First-principles data

## 4H-silicon carbide, C-site As, 4H polytype, hexagonal (h) C site, charge +1, no free-carrier scattering, 1e20 defects/cm³
HSE06 (partly with r2SCAN force constants) + T-matrix and Boltzmann transport results
remark: the same calculation in r2SCAN missed its lab check on dopants that give free carriers; the defect's scattering is probably a little low
average inverse phonon lifetime due to defects at 2 THz: 0.51 ns⁻¹
average inverse phonon lifetime due to defects at 3 THz: 3.8 ns⁻¹
average inverse phonon lifetime due to defects at 4 THz: 26 ns⁻¹
average inverse phonon lifetime due to defects at 6 THz: 300 ns⁻¹
average inverse phonon lifetime due to defects at 8 THz: 96 ns⁻¹
average inverse phonon lifetime due to defects at 12 THz: 86 ns⁻¹

## AlN (aluminum nitride), N-site B, charge +4, B relaxed off the site, like an interstitial beside a vacancy, no free-carrier scattering, 1e20 defects/cm³
PBEsol (partly with r2SCAN force constants) + T-matrix and Boltzmann transport results
remark: the same calculation in r2SCAN missed its lab check on dopants that give free carriers; the defect's scattering is probably a little low
average inverse phonon lifetime due to defects at 2 THz: 2.2 ns⁻¹
average inverse phonon lifetime due to defects at 3 THz: 14 ns⁻¹
average inverse phonon lifetime due to defects at 4 THz: 100 ns⁻¹
average inverse phonon lifetime due to defects at 6 THz: 290 ns⁻¹
average inverse phonon lifetime due to defects at 8 THz: 250 ns⁻¹
average inverse phonon lifetime due to defects at 12 THz: 220 ns⁻¹